Calculated properties

r2SCAN gives a neutral At-on-Zn antisite in ZnAt2 [I-42d] (30-atom cell, Zn-rich) a defect formation energy of 4.00 eV.
r2SCAN+rVV10+SOC gives a neutral Sc-on-Ge antisite defect in Sc4GeS2 [P21/m] (relative to the pure elements, supercell of 28 atoms) (remark: doubtful: it includes the strain energy of another functional's geometry) a defect formation energy of 3.66 eV.
r2SCAN+D3(BJ) gives a neutral vanadium vacancy in TiVO4 [Pmc21] (relative to the pure elements, supercell of 24 atoms) (remark: doubtful: it includes the strain energy of another functional's geometry) a defect formation energy of 7.19 eV.
LDA predicts that a neutral O vacancy (site 3 of 4) in La5Sn2O12 [C2/m] (38-atom cell, from the pure elements) (remark: doubtful: it includes the strain energy of another functional's geometry) has a defect formation energy of 0.53 eV.
PBEsol predicts that a neutral Hg-on-Cd antisite defect (next to 4 Te) in Cd2HgSeTe2 [P3m1] (relative to the pure elements, supercell of 36 atoms) has a defect formation energy of 0.48 eV.
vdW-DF3-opt2 gives a neutral Y vacancy (site 1 of 2) in Y3TaPt12 [P4/mmm] (relative to the pure elements, supercell of 32 atoms) (remark: doubtful: it includes the strain energy of another functional's geometry) a defect formation energy of 5.91 eV.
r2SCAN+SOC predicts that a neutral Ir vacancy in ZrTa2Ir2Ga2 [R-3m] (relative to the pure elements, supercell of 28 atoms) has a defect formation energy of 4.94 eV.
PET-OMat-S (machine-learned potential) predicts that a neutral Cd vacancy (site 4 of 4) in MgCd2Te3 [P3m1] (relative to the pure elements, supercell of 36 atoms) has a defect formation energy of 2.38 eV.
PBEsol gives a neutral O vacancy (site 1 of 3) in LiMnBO3 [P-6] (36-atom cell, from the pure elements) (remark: not the ground state) a defect formation energy of 5.70 eV.
PBEsol gives a neutral Ac vacancy in Ac2PH2Br [P-3m1] (relative to the pure elements, supercell of 24 atoms) a defect formation energy of 6.60 eV.
HSE06 predicts that a neutral Rh-on-vanadium antisite defect in VRh3 [P63/mmc] (V-rich case, periodic cell with 24 atoms) (remark: doubtful: it includes the strain energy of another functional's geometry) has a defect formation energy of 2.85 eV.
PBEsol predicts that a neutral Co-on-Mn antisite defect in Mn2CoAl3 [P4/mmm] (relative to the pure elements, supercell of 24 atoms) has a defect formation energy of -0.23 eV.
r2SCAN gives a neutral Ti vacancy (site 1 of 2) in Ti6GaSi [P-6m2] (relative to the pure elements, supercell of 24 atoms) a defect formation energy of 1.82 eV.
HSE06 predicts that a neutral As vacancy (site 3 of 4) in In5AlAs6 [R3] (relative to the pure elements, supercell of 48 atoms) (remark: doubtful: it includes the strain energy of another functional's geometry) has a defect formation energy of 2.85 eV.
HSE06 gives a neutral Ti vacancy (site 2 of 3) in Ti5NbRu6 [Immm] (relative to the pure elements, supercell of 24 atoms) (remark: doubtful: it includes the strain energy of another functional's geometry) a defect formation energy of 3.71 eV.
MACE-MPA-0 (machine-learned potential) predicts that neutral interstitial O in Ga3Al2B3P8 [P222] (relative to the pure elements, supercell of 32 atoms) has a defect formation energy of -2.09 eV.
PET-OMat-S (machine-learned potential) gives a neutral S vacancy (next to 1 Pb and 2 Sn) in PbSnSSe [Pm] (32-atom cell, from the pure elements) (remark: doubtful: it includes the strain energy of another functional's geometry) a defect formation energy of 1.95 eV.
r2SCAN+D3(BJ) predicts that a neutral Ti vacancy (next to 6 N) in Ti2Nb4CN5 [P1] (relative to the pure elements, supercell of 36 atoms) has a defect formation energy of 2.39 eV.
OFR2 predicts that a neutral Pd-on-In antisite in La3Pd2CuIn3 [P31m] (27-atom cell, from the pure elements) (remark: doubtful: it includes the strain energy of another functional's geometry) has a defect formation energy of 0.37 eV.
HSE06 predicts that a neutral Al-on-P antisite defect (site 1 of 2) in Al3NP2 [P63mc] (relative to the pure elements, supercell of 48 atoms) (remark: doubtful: it includes the strain energy of another functional's geometry) has a defect formation energy of 4.28 eV.
rMS-RPBEl gives a neutral Sc-on-Pd antisite defect in Heusler ScPd2Pb (relative to the pure elements, supercell of 32 atoms) (remark: doubtful: it includes the strain energy of another functional's geometry) a defect formation energy of 0.92 eV.
PBEsol predicts that a neutral Bi-on-Sr antisite (site 3 of 3) in Sr7Bi3O2 [I4/mmm] (24-atom cell, from the pure elements) has a defect formation energy of 1.97 eV.
PBEsol gives neutral interstitial O in Ag3BrI2 [Cm] (relative to the pure elements, supercell of 30 atoms) a defect formation energy of 0.81 eV.
HSE06+D3(BJ) predicts that a neutral S self-interstitial in Hf2ZrS4Se2 [P3m1] (relative to the pure elements, supercell of 36 atoms) (remark: doubtful: it includes the strain energy of another functional's geometry) has a defect formation energy of 0.74 eV.
r2SCAN predicts that a neutral As vacancy (4-fold site) in La2Rh4AuAs3 [P-4m2] (relative to the pure elements, supercell of 30 atoms) has a defect formation energy of 1.88 eV.
rVV10 predicts that a neutral K interstitial in KCu3Se2 [C2/m] (36-atom cell, from the pure elements) (remark: doubtful: it includes the strain energy of another functional's geometry) has a defect formation energy of 1.74 eV.
HSE06 predicts that a neutral Sn vacancy in a sheet of Sn2HfF8 (relative to the pure elements, supercell of 33 atoms) (remark: doubtful) has a defect formation energy of 2.65 eV.
r2SCAN gives a neutral Sn vacancy in SrMnSn [P4/nmm] (24-atom cell, from the pure elements) a defect formation energy of 3.12 eV.
r2SCAN+SOC predicts that a neutral Hg-on-Te antisite defect (next to 3 Cd and 1 Hg) in Cd5HgS4Te2 [P1] (relative to the pure elements, supercell of 24 atoms) (remark: doubtful: it includes the strain energy of another functional's geometry) has a defect formation energy of 1.87 eV.
SevenNet-l3i5 (machine-learned potential) gives a neutral Y vacancy in YGaF6 [Fm-3m] (relative to the pure elements, supercell of 32 atoms) a defect formation energy of 19.17 eV.
HSE06 gives a neutral As vacancy (site 5 of 8) in Ga3Al5As8 [Pm] (64-atom cell, from the pure elements) (remark: doubtful: it includes the strain energy of another functional's geometry) a defect formation energy of 4.58 eV.
r2SCAN gives a neutral O vacancy (site 1 of 2) in monoclinic BaCO3 [P21/m] (relative to the pure elements, supercell of 40 atoms) a defect formation energy of 4.89 eV.